DFT results

LuCu2Si in Cmcm, -1% biaxial strain in the (100) plane by r2SCAN meta-GGA => density of states within about 0.2 eV of the Fermi level 0.400 states/eV per atom, energy relative to the unstrained cell 2.077 meV/atom, mean in-plane stress, positive in tension -1.616 GPa
monoclinic Zr2Ta2NbCo in C2/m, uniaxial strain ∥ [001]: +2% by r2SCAN meta-GGA => longest distance from Zr to its first shell of neighbours 3.400 Å, mean transverse strain -0.637 %
tetragonal ordered Fe3Ge0.5Sn0.5 in P4/mmm by GGA-PBEsol => volume 12.1 Å³ per atom
tetragonal Sn2TiO4 in P42/mbc, uniaxial strain ∥ [110]: +1.5% by r2SCAN meta-GGA => hole mass (harmonic mean over directions) 0.902 m_e, energy relative to the unstrained cell 1.067 meV/atom, uniaxial stress, positive in tension 1.709 GPa
rhombohedral Ti3MoCu4 in R-3m by EAM (force field) => lowest optical phonon at the zone centre (negative if imaginary) 106.7 cm⁻¹
monoclinic ZrTaV4 in Cm by GGA-PBEsol => volume 15.3 Å³ per atom
rhombohedral RbK4CuSb2 in R-3m by GGA-PBEsol => hole mass (harmonic mean over directions) 0.848 m_e, shear modulus (Hill average) 5.53 GPa, Young's modulus (Hill average) 14.98 GPa, elastic constant C11 33.26 GPa, elastic constant C12 12.48 GPa
tetragonal BaIrPb in P4/nmm by GGA-PBEsol => volume 28.4 Å³ per atom
monoclinic CdSnSTe in P2/m by r2SCAN meta-GGA => density of states within about 0.2 eV of the Fermi level 0.166 states/eV per atom
cubic SrPbZrVO6 in F-43m, in the SrCaZrVO6 lattice by r2SCAN meta-GGA => density of states within about 0.2 eV of the Fermi level 0.327 states/eV per atom, spin polarisation near the Fermi level 100 %, largest spin moment on one atom 0.964 μB
Na2CdSnCl6 in R3 by r2SCAN meta-GGA => lowest optical phonon at the zone centre (negative if imaginary) 67.77 cm⁻¹
trigonal Sr3Al3Si2NbO14 in P321 by GGA-PBEsol => bulk modulus 102 GPa
alpha-tin selenide in Pnma, applied [100]–[010] shear of +3.6% by r2SCAN+rVV10 => onset of strong absorption (10 per μm) 1.548 eV, reflectance at 589 nm 47.64 %, refractive index at 589 nm 4.795, extinction coefficient at 589 nm 1.746, refractive index at 193 nm 0.980, extinction coefficient at 193 nm 2.255; vs experiment: unstrained SnSe (Pnma): refractive index 3.595 (long-wavelength limit, n infinity)
triclinic C22H12N2O2S in P-1, under an applied pressure of 3 GPa by DSH => computed band gap 1.72 eV
In2STe2 in Imm2 by HSE06 hybrid DFT => computed band gap 1.90 eV
tin disulfide, freestanding sheet, biaxial strain ε∥ = +2% by r2SCAN meta-GGA => electron affinity 5.26 eV
tetragonal Ga2TeSe4 in I4/m, uniaxial strain ∥ [001]: -1% by CAM-B3LYP => computed band gap 4.84 eV
YSO in Cm by MACE-MPA-0 (machine-learned potential) => volume 18.5 Å³ per atom
orthorhombic PbZn3SSe3 in Pmm2, uniaxial strain ∥ [010]: +1% by MN12-SX => computed smallest direct gap 2.133 eV
orthorhombic Sc2S2Te in Immm by GGA-PBEsol => formation energy -1.72 eV per atom
BeZn3Se2Te2 in Pmm2 by HSE06 hybrid DFT => computed band gap 2.34 eV
tetragonal AgSe in I4/m, uniaxial strain ∥ [001]: +1.2% by DFT-LDA => density of states within about 0.2 eV of the Fermi level 0.348 states/eV per atom
Ru3Ga2B2 in Cmmm, +3.6% uniaxial strain along [001] by HSE06 hybrid DFT => computed band gap 0.00 eV
orthorhombic stibine in Ama2 by HSE06+D3(BJ) => computed band gap 3.41 eV